{"compound": "Co-Pt-Sn compound Co3Pt4Sn4", "space_group": "No. 156", "method": "PBEsol", "total magnetic moment per atom [Bohr magnetons per atom]": 0.05}
{"compound": "LuFe6Ge3Si3", "space_group": "No. 187", "system": "[0001] axis strained uniaxially by +1.6%", "method": "MS2", "total magnetic moment per atom [Bohr magnetons per atom]": 0.64}
{"compound": "gadolinium tin arsenide Gd14Sn3As12", "space_group": "No. 146", "method": "PBE+U", "total magnetic moment per atom [Bohr magnetons per atom]": 3.56}
{"compound": "vanadium chromium aluminum oxide VCr2AlO6", "space_group": "No. 146", "method": "PBE+U", "remark": "not the ground state", "total magnetic moment per atom [Bohr magnetons per atom]": 0.80}
{"compound": "barium thallium vanadium oxide BaTlVO4", "space_group": "No. 62", "method": "PBE+U", "total magnetic moment per atom [Bohr magnetons per atom]": 0.00}
{"compound": "CrVO4-type PVO4", "space_group": "Cmcm", "system": "-0.75% biaxial strain in the (001) plane", "method": "r2SCAN", "total magnetic moment per atom [Bohr magnetons per atom]": 0.33}
{"compound": "Fe-Co-Ni compound Fe5CoNi4", "space_group": "No. 10", "system": "(001) plane strained biaxially by +1%, remaining dimensions unchanged", "method": "PBEsol", "total magnetic moment per atom [Bohr magnetons per atom]": 1.66}
{"compound": "Pd-Ru-Co compound PdRuCo8", "space_group": "No. 10", "method": "PBEsol", "total magnetic moment per atom [Bohr magnetons per atom]": 1.35}
{"compound": "TiTaAl4", "space_group": "F222", "method": "PBEsol", "total magnetic moment per atom [Bohr magnetons per atom]": 0.00}
{"compound": "Ti2Cl3Br3", "system": "free-standing 2D crystal, biaxial strain ε∥ = +2%", "method": "PBEsol", "total magnetic moment per atom [Bohr magnetons per atom]": 0.25}
{"compound": "scandium iron aluminum oxide Sc2FeAlO6", "space_group": "No. 123", "system": "under 12 GPa", "method": "PBE", "total magnetic moment per atom [Bohr magnetons per atom]": 0.12}
{"compound": "Co-Pt-Cu-Al compound Co3Pt2Cu3Al8", "space_group": "No. 25", "system": "under biaxial strain of +2.4% in the (001) plane", "method": "r2SCAN", "total magnetic moment per atom [Bohr magnetons per atom]": 0.13}
{"compound": "Fe2AsI", "system": "free-standing 2D crystal", "method": "HSE06", "total magnetic moment per atom [Bohr magnetons per atom]": 1.64}
{"compound": "hafnium tin vanadium telluride HfSnVTe6", "space_group": "No. 156", "method": "LDA", "total magnetic moment per atom [Bohr magnetons per atom]": 0.14}
{"compound": "CaCu5-type lanthanum pentanickel", "space_group": "No. 191", "method": "PBE", "total magnetic moment per atom [Bohr magnetons per atom]": 0.19}
{"compound": "Fe-Pt-Ni compound Fe4PtNi3", "space_group": "No. 12", "system": "under biaxial strain of +2% in the (001) plane", "method": "PBEsol", "total magnetic moment per atom [Bohr magnetons per atom]": 1.61}
{"compound": "corundum-type divanadium trioxide", "space_group": "No. 167", "method": "PBE", "total magnetic moment per atom [Bohr magnetons per atom]": 0.00}
{"compound": "lanthanum cobalt titanium oxide La2CoTiO6", "space_group": "No. 225", "method": "rev-vdW-DF2+U", "total magnetic moment per atom [Bohr magnetons per atom]": 0.10}
{"compound": "CeOCl (cerium(III) oxychloride)", "space_group": "No. 67", "method": "PBE", "total magnetic moment per atom [Bohr magnetons per atom]": 0.00}
{"compound": "VSSe", "system": "free-standing 2D crystal, biaxial strain ε∥ = -1%", "method": "HSE06", "total magnetic moment per atom [Bohr magnetons per atom]": 0.33}
{"compound": "barium iron titanium oxide BaFe2TiO6", "space_group": "No. 123", "method": "PBEsol", "remark": "doubtful", "total magnetic moment per atom [Bohr magnetons per atom]": 0.46}
{"compound": "ruthenium niobium oxide RuNbO4", "space_group": "No. 65", "method": "HSEsol", "total magnetic moment per atom [Bohr magnetons per atom]": 0.18}
{"compound": "manganese platinum nitride Mn3PtN", "space_group": "No. 166", "method": "LDA", "total magnetic moment per atom [Bohr magnetons per atom]": 0.00}
{"compound": "titanium vanadium oxide Ti3VO8", "space_group": "No. 21", "system": "[100] axis strained uniaxially by -2%", "method": "PBEsol", "total magnetic moment per atom [Bohr magnetons per atom]": 0.08}